{"compound": "Pb2CdO2I2", "system": "N_O in a sheet, site fraction 1/10", "method": "HISS", "remark": "doubtful", "calculated maximum gap around the Fermi energy [eV]": 1.831}
{"compound": "MgCN2 (magnesium carbodiimide)", "space_group": "#166", "system": "Ga_Mg, dopant: Ga, 6.25%", "method": "HSE06", "calculated maximum gap around the Fermi energy [eV]": 2.879, "calculated E_LUMO − E_HOMO [eV]": 0.862, "total spin magnetic moment of the cell [Bohr magnetons]": 1, "maximum spin magnetic moment on a single atom [Bohr magnetons]": 0.391}
{"compound": "ScAl2CNO", "space_group": "#166", "system": "Lu_Sc (next to 6 C), site fraction 1/6", "method": "HSE06", "calculated maximum gap around the Fermi energy [eV]": 1.042, "calculated E_LUMO − E_HOMO [eV]": 1.042}
{"compound": "Cd2ZnSeTe2", "space_group": "#156", "system": "Br_Se (next to 3 Cd and 1 Zn), site fraction 1/6", "method": "SCAN0", "calculated maximum gap around the Fermi energy [eV]": 0.876, "calculated E_LUMO − E_HOMO [eV]": 0.000}